Calculations on the reaction Si-O + HCl → Si-Cl + H-O of one molecule with one Si-O bond in borophosphosilicate glass with three B and two P to 14 Si (modelled as Si28B6P4O75) (at one 1.6 Å bond picked for a low product, with the attacked Si bonded to 4 O, and the leaving O to 1 B and 1 Si at an angle of 140° to the bond) with PBE0-D3(BJ) on r2SCAN+rVV10 geometries (remark: barely checked against measurements; the glass is a bond-switching model; probably about 0.2 eV too low, to judge by coupled cluster on molecules) yield an ETS (vs. free gas + empty glass) of 1.56 eV and a reaction barrier measured from the molecule's most stable state beside the bond of 1.94 eV.
With r2SCAN+rVV10, we obtain for the reaction Si-Si + HCl → Si-Cl + H-Si of one molecule with one Si-Si bond in non-crystalline SiOₓ of composition x = 1.75 (Si40O70 cell) (at one 2.35 Å bond picked for a low transition state, with the attacked Si bonded to 3 O and 1 Si, and the leaving Si to 3 O and 1 Si at angles of 102°, 103° and 132° to the bond) (remark: barely checked against measurements; the glass is a bond-switching model; probably about 0.2 eV too low, to judge by coupled cluster on molecules; the highest of 2 saddles) an ETS (vs. free gas + empty glass) of 0.93 eV and a reaction barrier measured from the molecule's most stable state beside the bond of 1.32 eV.
Calculations on the ligand transfer F* + TiBr4 → Br* + TiFBr3, which hands Br to a top Zn atom (originally bonded to 4 F and 1 O) on fluorinated hexagonal wurtzite (P6_3mc) ZnO(10-10) with 11.9 F/nm² (1.34 nm² cell) with r2SCAN+rVV10 (remark: this method missed its lab check on barriers; a higher saddle may lie on the way; a lower path may exist; the barrier may be largely the molecule's release from another site; the surface is metastable, as it has a lower form) yield a relative energy of the transition state, with the separated reactants as zero of -0.84 eV and a transition-state energy relative to the adsorbed products of 0.86 eV.
With ωB97M-V//r2SCAN+rVV10, we obtain for the etch step (*O)2SiF2 + HF(g) + H2O(g) → (*O)SiF3 + *OH + H2O(g) (HF breaking the Si-O back bond, with H2O as the proton's relay; once the site has reacted with 1 HF) on α-cristobalite SiO2(101) with a single-silanol density of 4.9 × 10^14 cm⁻² (1.63 nm² cell) (remark: r2SCAN+rVV10 missed its lab check on barriers; the saddle may be that of another motion) a relative energy of the transition state, with the separated reactants as zero of -0.33 eV and a transition-state energy relative to the adsorbed products of 0.60 eV.
Calculations on the reaction W-O + H2 → W-H + H-O of one molecule with one W-O bond in amorphous WO3 network (at one 1.83 Å bond picked as typical, with the attacked W bonded to 6 O, and the leaving O to 2 W at an angle of 112° to the bond) with rev-vdW-DF2 on r2SCAN+rVV10 geometries (remark: barely checked against measurements; a learned potential made the glass; its cells are open ones, with large voids; probably about 0.2 eV too low, to judge by coupled cluster on molecules; the search is unsure in glasses with a metal; reducing the cations instead may be far more favourable; the attacked bond doesn't fully break) yield an ETS (vs. free gas + empty glass) of 1.65 eV and a reaction barrier measured from the molecule's most stable state beside the bond of 1.75 eV.
With r2SCAN on r2SCAN+rVV10 geometries, we obtain for the reaction Si-Si + H2S → Si-SH + H-Si of one molecule with one Si-Si bond in hydrogenated amorphous silicon carbide (SiC:H) with 42% H (modelled as Si40C44H60) (at one 2.4 Å bond picked for a low transition state, with the attacked Si bonded to 3 C and 1 Si, and the leaving Si to 3 C and 1 Si at angles of 96°, 101° and 118° to the bond) (remark: barely checked against measurements; the glass is a bond-switching model; other bonds change too; probably about 0.2 eV too low, to judge by coupled cluster on molecules) an ETS (vs. free gas + empty glass) of 1.25 eV and a reaction barrier measured from the molecule's most stable state beside the bond of 1.20 eV.
With rev-vdW-DF2 on r2SCAN+rVV10 geometries, we obtain for the reaction La-O + H2S → La-SH + H-O of one molecule with one La-O bond in amorphous La2Si2O7 network (at one 2.41 Å bond picked for a low transition state, with the attacked La bonded to 7 O, and the leaving O to 1 Si and 2 La at angles of 97° and 121° to the bond) (remark: barely checked against measurements; a learned potential made the glass; other bonds change too; probably about 0.2 eV too low, to judge by coupled cluster on molecules; the search is unsure in glasses with a metal; the attacked bond doesn't fully break) an ETS (vs. free gas + empty glass) of -0.35 eV.
Calculations on the reaction Si-O + NH3 → Si-NH2 + H-O of one molecule with one Si-O bond in borosilicate glass with four B to 15 Si (modelled as Si30B8O72) (mean over 3 typical bonds) with rev-vdW-DF2 on r2SCAN+rVV10 geometries (remark: barely checked against measurements; the glass is a bond-switching model; probably about 0.2 eV too low, to judge by coupled cluster on molecules) yield an ETS (vs. free gas + empty glass) of 1.44 eV.
With r2SCAN on r2SCAN+rVV10 geometries, we obtain for the reaction Si-C + H2S → Si-SH + H-C of one molecule with one Si-C bond in H-containing amorphous SiOCN (11 at.% H, simulated as Si40O40N18C10H14) (lowest found in a search over such bonds) (remark: barely checked against measurements; the glass is a bond-switching model; probably about 0.2 eV too low, to judge by coupled cluster on molecules; includes a lasting rearrangement of the glass) an ETS (vs. free gas + empty glass) of 1.52 eV.
With rev-vdW-DF2 on r2SCAN+rVV10 geometries, we obtain for the reaction Y-O + NH3 → Y-NH2 + H-O of one molecule with one Y-O bond in amorphous Y2Si2O7 network (at one 2.3 Å bond picked as typical, with the attacked Y bonded to 7 O, and the leaving O to 4 Y at angles of 98°, 105° and 125° to the bond) (remark: barely checked against measurements; a learned potential made the glass; other bonds change too; probably about 0.2 eV too low, to judge by coupled cluster on molecules; the search is unsure in glasses with a metal; the attacked bond doesn't fully break) an ETS (vs. free gas + empty glass) of 2.50 eV and a reaction barrier measured from the molecule's most stable state beside the bond of 2.65 eV.
Calculations on the etch step (*O)SiF3 + HF(g) + HF(g) → *OH + HF(g) + SiF4(g) (HF breaking the last Si-O back bond, with a second HF as the proton's relay; once the site has reacted with 2 HF; the site also has a dative bond to *NH2) on non-crystalline Si2N2O with functional groups at areal densities of 1.7 nm⁻² (NH2), 3.4 nm⁻² (OH) and 3.4 nm⁻² (NH) (at the Si that starts bonded to F at 1.64, F at 1.64, F at 1.67, N at 1.75 and O at 1.77 Å, whose 1.77 Å bond breaks, 1.18 nm² cell) with r2SCAN+rVV10 (remark: this method missed its lab check on barriers; a higher saddle may lie on the way; its edge-sharing tetrahedra may be unusually reactive; one patch of a glass that a learned potential made; one site of one small amorphous model; the reference surface relaxed to a lower form; the relay never takes the proton; the surface is metastable, as it has a lower form) yield a transition-state energy minus the sum of the isolated reactant energies of 0.32 eV.
With r2SCAN on r2SCAN+rVV10 geometries, we obtain for the reaction Si-OH + H2S → Si-SH + H2O of one molecule with one Si-OH bond in a-SiO2 (1 OH per 6 Si, Si36O75H6 supercell) (mean over 3 typical bonds) (remark: barely checked against measurements; the glass is a bond-switching model; probably about 0.2 eV too low, to judge by coupled cluster on molecules; at some sites a higher saddle may lie on the way) an ETS (vs. free gas + empty glass) of 1.84 eV and a reaction barrier measured from the molecule's most stable state beside the bond of 1.94 eV.
With r2SCAN on r2SCAN+rVV10 geometries, we obtain for the reaction Ta-O + H2S → Ta-SH + H-O of one molecule with one Ta-O bond in amorphous Ta2O5 network (at one 1.84 Å bond picked for a low transition state, with the attacked Ta bonded to 6 O, and the leaving O to 2 Ta at an angle of 141° to the bond) (remark: barely checked against measurements; a learned potential made the glass; other bonds change too; probably about 0.2 eV too low, to judge by coupled cluster on molecules; the search is unsure in glasses with a metal; the attacked bond doesn't fully break; a higher saddle may lie on the way) an ETS (vs. free gas + empty glass) of 1.21 eV.
With PBE0-D3(BJ) on r2SCAN+rVV10 geometries, we obtain for the reaction Y-O + H2 → Y-H + H-O of one molecule with one Y-O bond in amorphous Y2O3 network (at one 2.32 Å bond picked for a low transition state, with the attacked Y bonded to 6 O, and the leaving O to 3 Y at angles of 96° and 131° to the bond) (remark: barely checked against measurements; a learned potential made the glass; other bonds change too; probably about 0.2 eV too low, to judge by coupled cluster on molecules; the search is unsure in glasses with a metal) an ETS (vs. free gas + empty glass) of 0.16 eV.
Calculations on the reaction Si-O + H2 → Si-H + H-O of one molecule with one Si-O bond in amorphous Si4O5N2 network (lowest found in a search over such bonds) with rev-vdW-DF2 on r2SCAN+rVV10 geometries (remark: barely checked against measurements; a learned potential made the glass; probably about 0.2 eV too low, to judge by coupled cluster on molecules) yield an ETS (vs. free gas + empty glass) of 1.45 eV.
Calculations on the reaction Hf-O + CH3OH → Hf-OCH3 + H-O of one molecule with one Hf-O bond in amorphous HfSiO4 network (at one 2.11 Å bond picked as typical, with the attacked Hf bonded to 6 O, and the leaving O to 1 Si and 2 Hf at angles of 92° and 135° to the bond) with r2SCAN+rVV10 (remark: barely checked against measurements; a learned potential made the glass; other bonds change too; probably about 0.2 eV too low, to judge by coupled cluster on molecules; the search is unsure in glasses with a metal; the attacked bond doesn't fully break) yield an ETS (vs. free gas + empty glass) of 1.36 eV and a reaction barrier measured from the molecule's most stable state beside the bond of 1.11 eV.